Computed values

hydroxylated α-cristobalite SiO2(101) (single silanols, 4.9 OH/nm²), In atom (in C6H20InN3; bonded to 3 N, and to 2 O of the surface) of reacted In(NMe2)3 (turned into C6H20InN3 (with H2 from the slab, on O)), coverage 0.61 per nm² by r2SCAN ΔSCF on r2SCAN+rVV10 geometries (remark: not checked against measurements; other products may be lower) → core-level In 3d5/2 binding-energy shift (relative to In bonded to 3 N in gaseous In(NMe2)3) 0.58 eV, initial-state part of the In 3d5/2 shift (relative to In bonded to 3 N in gaseous In(NMe2)3) 1.02 eV, final-state (screening) part of the In 3d5/2 shift (relative to In bonded to 3 N in gaseous In(NMe2)3) -0.44 eV
hydroxylated (111)-oriented slab of bixbyite In2O3 with 3.4 bridged OH groups per nm², surface In atom (bonded to 5 O, and to S of the adsorbate; 1.6 Å below the adsorbate-free surface's top heavy atom) beside reacted EtSH (split into C2H5S (on In) and H (on O)), coverage 0.56 per nm² by HSE06 ΔSCF on r2SCAN+rVV10 geometries (remark: its lab check passed, but had no case like this; other products may be lower) → In 3d5/2 CLS relative to the substrate component 0.39 eV